{"formula": "PdNi5B2", "sg": "Immm", "xc": "MACE-MPA-0 (machine-learned potential)", "heat of formation [eV atom⁻¹]": -0.2}
{"formula": "VW", "sg": "R-3m, rhombohedral", "xc": "MS-B86bl", "heat of formation [eV atom⁻¹]": 0.3}
{"formula": "Y2LuZn6Al6", "sg": "Fmmm, orthorhombic", "xc": "HSE06", "heat of formation [eV atom⁻¹]": -0.4}
{"formula": "RuAu5", "sg": "C2/m, monoclinic", "xc": "HSE06", "heat of formation [eV atom⁻¹]": 0.3}
{"formula": "SnHg3S4", "sg": "P-43m", "xc": "MACE-MPA-0 (machine-learned potential)", "heat of formation [eV atom⁻¹]": -0.1}
{"formula": "ScNi3Si2", "sg": "P6/mmm, hexagonal", "xc": "r2SCAN", "heat of formation [eV atom⁻¹]": -0.7}
{"formula": "Li2CaGe", "sg": "Fm-3m, cubic", "xc": "HSE06", "heat of formation [eV atom⁻¹]": -0.5}
{"formula": "LaTiZr6", "sg": "P-6m2, hexagonal", "xc": "MACE-MPA-0 (machine-learned potential)", "heat of formation [eV atom⁻¹]": 0.1}
{"formula": "Ca4SbAsBr2", "sg": "I-4m2, tetragonal", "xc": "r2SCAN", "heat of formation [eV atom⁻¹]": -1.8}
{"formula": "ZnPd2In", "sg": "Fm-3m, cubic", "xc": "r2SCAN", "heat of formation [eV atom⁻¹]": -0.6}
{"formula": "In2Al5P3Bi4", "sg": "R3m, rhombohedral", "xc": "LDA", "remark": "doubtful: it includes the strain energy of another functional's geometry", "heat of formation [eV atom⁻¹]": 0.0}
{"formula": "Ga5N3O3", "sg": "Pmm2, orthorhombic", "xc": "SevenNet-l3i5 (machine-learned potential)", "heat of formation [eV atom⁻¹]": -1.1}
{"formula": "TaMoSi2C4", "sg": "P3m1, trigonal", "xc": "HSE06", "heat of formation [eV atom⁻¹]": 0.2}
{"formula": "Ga2SbPAs2", "sg": "P3m1, trigonal", "xc": "PBEsol", "heat of formation [eV atom⁻¹]": -0.1}
{"formula": "Sc4FePd2Zn", "sg": "R-3m", "xc": "r2SCAN+rVV10", "heat of formation [eV atom⁻¹]": -0.5}
{"formula": "NiTa2H12", "sg": "P-1, triclinic", "xc": "rVV10", "heat of formation [eV atom⁻¹]": 0.2}
{"formula": "Sc2AlSi2", "sg": "Immm, orthorhombic", "xc": "MACE-MPA-0 (machine-learned potential)", "heat of formation [eV atom⁻¹]": -0.7}
{"formula": "HfIrSi5", "sg": "P4/mmm, tetragonal", "xc": "PET-MAD-S 1.6 (machine-learned potential)", "heat of formation [eV atom⁻¹]": 0.0}
{"formula": "In4Al3Sb4As3", "sg": "Imm2, orthorhombic", "xc": "PBEsol", "heat of formation [eV atom⁻¹]": -0.1}
{"formula": "Cs3Cu2I", "sg": "P4/mmm, tetragonal", "xc": "LDA", "heat of formation [eV atom⁻¹]": -0.3}
{"formula": "In5Ga3S8", "sg": "P3m1, trigonal", "xc": "LDA", "remark": "doubtful: it includes the strain energy of another functional's geometry", "heat of formation [eV atom⁻¹]": -0.6}
{"formula": "LaFeGa5", "sg": "P4/mmm, tetragonal", "xc": "HSE06", "remark": "not the ground state; doubtful: it includes the strain energy of another functional's geometry", "heat of formation [eV atom⁻¹]": -0.2}
{"formula": "Sn4Ge4SeSTe6", "sg": "P-1, triclinic", "xc": "LDA", "remark": "doubtful: it includes the strain energy of another functional's geometry", "heat of formation [eV atom⁻¹]": -0.2}
{"formula": "Au8Zn2Tl", "sg": "C2/m, monoclinic", "xc": "HSE06", "heat of formation [eV atom⁻¹]": -0.1}
{"formula": "FeIrNi6", "sg": "P4/mmm", "xc": "PET-OMat-S (machine-learned potential)", "heat of formation [eV atom⁻¹]": 0.0}
{"formula": "Fe7Al2", "sg": "P-3m1", "xc": "WC", "remark": "doubtful: it includes the strain energy of another functional's geometry", "heat of formation [eV atom⁻¹]": -0.2}
{"formula": "Sc2N3", "sg": "P-3m1", "xc": "HSE06", "remark": "doubtful: it includes the strain energy of another functional's geometry", "heat of formation [eV atom⁻¹]": -0.4}
{"formula": "LiScO2 (lithium scandium oxide)", "sg": "R-3m, rhombohedral", "xc": "PBEsol", "heat of formation [eV atom⁻¹]": -2.9}
{"formula": "SnSi6C3Ge4", "sg": "R3m, rhombohedral", "xc": "PET-MAD-S 1.6 (machine-learned potential)", "heat of formation [eV atom⁻¹]": 0.3}
{"formula": "Ti4Cu3", "sg": "I4/mmm, tetragonal", "xc": "r2SCAN", "heat of formation [eV atom⁻¹]": -0.1}
{"formula": "KHgN3O6", "sg": "R3, rhombohedral", "xc": "vdW-DF-cx", "heat of formation [eV atom⁻¹]": -0.8}
{"formula": "Ba3HfGeO7", "sg": "I4mm, tetragonal", "xc": "vdW-DF-cx", "remark": "doubtful: it includes the strain energy of another functional's geometry", "heat of formation [eV atom⁻¹]": -3.0}